Simulation summary

| compound | symmetry | functional | shear modulus [GPa] | tensile modulus [GPa] |
|---|---|---|---|---|
| NbW9 | No. 123 | DFT-r2SCAN | 146 | 378 |
| Li2Cu2ZnTe3 | P63mc | DFT-r2SCAN | 28 | 72 |
| Sr3Fe2O5Cl2 | I4/mmm | DFT-r2SCAN | 44 | 109 |
| MgSrZn | No. 62 | DFT-PBE | 12 | 32 |
| L21 AlCu2Sc | - | DFT-r2SCAN | 57 | 147 |
| Heusler Au2InTm | No. 225 | DFT-PBE | 22 | 61 |
| Ti8InPb | P4/m | DFT-r2SCAN | 55 | 142 |
| CuPt2Zn | No. 123 | DFT-r2SCAN | 66 | 178 |